Computed values

B2 Co1 Nb1 in Pnma, substitutional Zn impurity at the Co site (ZnCo), 1 in 8 / vdW-DF2 (remark: doubtful: it includes the strain energy of another functional's geometry) / substitution energy 1.5 eV
Y1 Zn2 Zr1 in Fm-3m, substitutional Sc impurity at the Y site (ScY), 1 in 8 / PET-OMat-S (machine-learned potential) / substitution energy -0.1 eV
As2 Bi4 S3 in P-3m1, substitutional Br impurity at the S site (BrS) (3-fold site), 1 in 12 / rVV10 / substitution energy -0.3 eV
Sc3As2Te in P63/mmc, Cl substituting for Te, 1 in 8 / DFT (PBEsol) / substitution energy -0.1 eV
Mg1 Pb3 S4 in C2/m, substitutional Ag impurity at the Mg site (AgMg), 1 in 6 / DFT (PBEsol) / substitution energy 3.0 eV
Al1 Cu3 Pt4 in C2/m, substitutional Au impurity at the Pt site (AuPt), 1 in 16 / r2SCAN+rVV10 (remark: doubtful: it includes the strain energy of another functional's geometry) / substitution energy 0.5 eV
Ba1 Cu2 Mg1 in R-3m, substitutional Pb impurity at the Mg site (PbMg), 1 in 8 / hybrid DFT (HSE06) / substitution energy -0.4 eV
Cu2 Hg1 Se2 Sn1 Te2 in C2, substitutional S impurity at the Se site (SSe), 1 in 8 / PET-MAD-S 1.6 (machine-learned potential) / substitution energy -0.1 eV
C1 Ca1 N1 Ni1 in P4/nmm, substitutional B impurity at the N site (BN), 1 in 8 / SCAN (remark: doubtful: it includes the strain energy of another functional's geometry) / substitution energy 3.4 eV
MgZrAu6 in C2/m, Ti substituting for Zr, 1 in 4 / DFT (PBEsol) / substitution energy 0.7 eV
Ga2 In3 P5 in Cm, substitutional Cd impurity at the In site (CdIn) (site 1 of 3), 1 in 9 / DFT (r2SCAN) / substitution energy 1.2 eV
MnAl12 in Im-3, Pb substituting for Mn, 1 in 4 / hybrid DFT (HSE06) / substitution energy 3.1 eV